Computed values

## α-cristobalite SiO2(101) with a single-silanol density of 4.9 nm⁻², gain peak (mostly the O-H stretch of hydrogen-bonded OH bonded to Si) in the infrared difference spectrum (after less before, reacting groups only, field normal to the surface, 20 cm-1 line width) of the step O-SiMe3* + MgCp2 → O-Mg(C5H5)* + Si(C5H5)Me3 (earlier: SiMe3(NMe2) binds at O-H and loses NMe2 as HNMe2), simulation cell of 1.6 nm²
r2SCAN+rVV10 results
remark: such values missed their lab check in r2SCAN+rVV10; the product may have lower forms
harmonic wavenumber: 3556 cm-1